Formula, Space group, Case, Theory, Remark, ²⁹Si isotropic hf coupling (Axx + Ayy + Azz)/3 [MHz], A_dip(²⁹Si) (A∥ = A_iso + 2A_dip) [MHz]
diamond cubic Si, "Fd-3m, cubic", "(Sb_{Si} + Se_{Si}) complex, charge 0, spin 1/2, about C3v symmetry, nucleus: Si with 4 Si at 2.36 Å, 3.67 Å from the atom with the most spin, mean of 6 alike", PBEsol on HSE06 geometries, probably depends on the cell's size; the isotropic part lacks core polarization, -11.1, -0.52